Computed values

At the MS1 level, Cd1 Cu2 Ge1 S2 Se2 in No. 42 shows an orientationally averaged effective hole mass (harmonic average) of 0.452 m0.